Formula	Case	Method	Remark	Result
β-Ga$_{2}$O$_{3}$ (C2/m) containing Ce_Ga defects at 9.5×10²⁰ cm⁻³ (2.5% of all Ga sites)	ordered neutral dopants, site CN = 6 (O neighbors), undoped-host lattice (r2SCAN), w/o SOC	DFT (r2SCAN)	not checked against measurements; dopant states pin the Fermi level, so the carrier count is an estimate	Fermi level above the conduction band edge 0.519 eV
zinc blende GaN with La on 8.33% of the cation sites	stress-free, one quasi-random Ga44La4N48 cell	HSE06 on r2SCAN+rVV10 geometries	not checked against measurements; sensitive to the k-mesh or electronic state	energy relative to the wurtzite phase 23.9 meV per formula unit
SiO$_{2}$ (amorphous, dried, strained and exposed Si, free OH: 1.4/nm²)	surface O atom (bonded to H and Si; donating an H bond to O; 1.2 Å below the adsorbate-free surface's top heavy atom) beside reacted H2O (split into OH (on Si) and H (on O)), adsorbed at a surface density of 0.69 × 10¹⁴ per cm²	HSE06 ΔSCF on r2SCAN+rVV10 geometries	its lab check passed, but had no case like this; one small patch, and a learned potential made the glass; the surface is metastable, as it has a lower form; other products may be lower	core-level O 1s binding energy (from the vacuum level of the adsorbate-free surface, calibrated to one measured line) 537.93 eV; core-level O 1s binding-energy shift (relative to the substrate's own line) -0.23 eV
Ti-doped tetragonal ZrO$_{2}$ (P42/nmc) with 6.25% of the cation sites substituted	epitaxially strained to the (111) plane of the polar phase at -3% biaxial strain, in its own lowest-energy orientation, single Zr$_{30}$Ti$_{2}$O$_{64}$ SQS	DFT (LDA)	not checked against measurements	mean optical permittivity 5.58
amorphous Al$_{2}$O$_{3}$ with 7.2×10¹⁴ F atoms/cm²	reaction Al* + 3 F* + 3 SiH4(g) → Al vacancy + AlH3(g) + 3 SiH3F(g) at a top Al atom (originally bonded to 2 O and 2 F), 1.11 nm² slab cell	rev-vdW-DF2//r2SCAN+rVV10	r2SCAN+rVV10 missed its lab check on which materials etch; one patch of a glass that a learned potential made; the surface is metastable, as it has a lower form	overall reaction energy per atom removed 4.57 eV
gaseous Hf(NEt2)(OMe)3	-	PBE0-D3(BJ)	-	Hf-N distance (centre to ligand) 2.045 Å; Hf-O distance (centre to ligand) 1.922 Å; intrinsic atomic orbital charge on the central Hf 1.52 e; Bader charge on the central Hf 2.63 e
amorphous hydrogenated silicon carbide (a-SiC:H) containing 42 at.% hydrogen (Si$_{40}$C$_{44}$H$_{60}$ model)	one Kr atom	rev-vdW-DF2 on r2SCAN+rVV10 geometries	not checked against measurements; the glass is a bond-switching model	solution energy at the lowest site (from the free gas, negative if bound, median over 5 cells) 0.25 eV
baddeleyite-type HfO$_{2}$	substitutional palladium on the hafnium site, overall spin moment 0 μB when the defect charge is 0, 1 μB when it is -1	r2SCAN + one-dimensional multiphonon theory with HSE06 coupling	from an extrapolated curve; such values missed their lab check badly, and real capture can be far faster	direct multiphonon capture cross-section at 300 K (electron capture at charge 0) 2e-21 cm²
Co(CH2CHCH2) adsorbed on Si-terminated CoSi2(111)	-	rev-vdW-DF2	-	net Bader charge on the adsorbate -0.13 e; work function change on adsorption (one adsorbate per 1.12 nm²) -0.64 eV; highest harmonic wavenumber of the adsorbate 3113 cm-1
CuInP$_{2}$S$_{6}$-structured CuInP$_{2}$S$_{6}$ in the monolayer limit	at -1% biaxial strain, uniform polarization reversal at fixed lattice, starting with the dipole pointing up, s is the path length over all atoms	r2SCAN+rVV10	not checked against measurements	energy relative to the start at s = 0.27 Å 28.3 meV per 10-atom cell; energy relative to the start at s = 0.55 Å 89.7 meV per 10-atom cell; energy relative to the start at s = 0.85 Å 153.4 meV per 10-atom cell; energy relative to the start at s = 1.17 Å 204.8 meV per 10-atom cell; energy relative to the start at s = 1.42 Å 220.1 meV per 10-atom cell; energy relative to the start at s = 1.72 Å 212.1 meV per 10-atom cell
hydroxylated m-ZrO$_{2}$(-111) at a bridging OH coverage of 4.5 nm⁻²	surface Zr atom (bonded to 6 O, and to F of the adsorbate; 1.7 Å below the adsorbate-free surface's top heavy atom; one of 3 alike) beside reacted NF3 (split into NO (with O from the slab, with no bond to the surface) and 3 × F (on Zr)), adsorbed at a surface density of 0.75 × 10¹⁴ per cm²	r2SCAN on r2SCAN+rVV10 geometries	other products may be lower	Bader charge of Zr (ground state) 2.69 e; Bader charge of Zr (with the core hole, counting its charge) 2.76 e; range of the initial-state Zr 3d5/2 shifts over the like atoms (highest less lowest) 0.07 eV
α-TeO$_{2}$	substitutional phosphorus on the tellurium site	DD-RSH-CAM	a charge may not be stable; this method missed its lab check on levels	zero phonon line (hole capture at charge -1) 2.71 eV; relaxation energy (hole capture at charge -1) 0.87 eV; mean phonon energy (hole capture at charge -1) 62 meV; classical barrier to nonradiative capture (hole capture at charge -1) 0.97 eV; emission peak if radiative (hole capture at charge -1) 1.84 eV; emission width at 300 K (hole capture at charge -1) 0.60 eV